Computed values

r²SCAN predicts that BaRhP (P213) has a reflectance (λ = 450 nm) of 44 %, a reflectance (λ = 550 nm) of 48 %, a reflectance (λ = 633 nm) of 47 % and a reflectance (λ = 650 nm) of 44 %.
r2SCAN+rVV10 predicts that monoclinic RbFePuS3 (P2_1/m) has an intraband plasma frequency of 0.24 eV, an rms electron group velocity at EF of 0.86 ×10⁵ m/s, a figure of merit ρ0λ of 857 ×10⁻¹⁶ Ω m², a ħω_p,min of 0.09 eV, a maximum plasma energy ħω_p of 0.29 eV and a figure of merit ρλ along the optimal transport axis of 525 ×10⁻¹⁶ Ω m².
r²SCAN predicts that MgIr2Al2 (P4/mbm) has an ε2 at 0.5 eV excluding the intraband (Drude) term of 54, an ε2 at 0.75 eV excluding the intraband (Drude) term of 50, an ε2 at 1 eV excluding the intraband (Drude) term of 33, an ε2 at 1.25 eV excluding the intraband (Drude) term of 26, an ε2 at 1.5 eV excluding the intraband (Drude) term of 20 and an ε2 at 2 eV excluding the intraband (Drude) term of 14.
r2SCAN shifted to the HSE06 gap predicts that rhombohedral Sr3Rh2O6 (R-3c) has a long-wavelength refractive index of 2.27, a high-frequency dielectric constant ε∞ of 5.16, a n(589 nm) of 2.41, a static electronic birefringence of 0.367, a birefringence (λ = 589 nm) of 0.495 and an E_onset (direct absorption, α = 1/μm) of 2.71 eV.